With HSE06 (partly with r2SCAN force constants) + T-matrix and Boltzmann transport, we obtain for Se on O's site in rutile SnO2 (space group P42/mnm) (neutral, Se relaxed off the site, 1e20 defects/cm³, averaged over directions) (remark: the same calculation in r2SCAN missed its lab check) a κ$_{L}$ (300 K, defect mass perturbation only) of 42.7 W/m-K and a κ$_{L}$ (300 K, defect IFC perturbation only) of 34.2 W/m-K.